Calculated properties

r²SCAN+rVV10 gives RbAgSe (Cmcm) a volume of 31.1 Å³ per atom.

r²SCAN+rVV10 predicts that TlBr2F (C2/m) has a volume of 29.3 Å³ per atom.